Computed values

formula; system; method; remark; energy of the activated complex relative to the reactant in the gas phase [eV]; ΔEa,app (covered − clean), with gas-phase reference states [eV]
surface reaction NH₃_ads → NH₂_ads + H_ads on Ir(111) with 9.7 × 10¹⁴ cm⁻² of preadsorbed O; supercell area of 1.03 nm²; rev-vdW-DF2; "this method missed its lab check on clean surfaces' barriers; the barrier may be too high, as the path starts above the reactants' lowest state; the layer rearranges into a higher form than its reference, and a lower one may exist; the search may have missed a lower arrangement of the layer"; 0.69; 0.67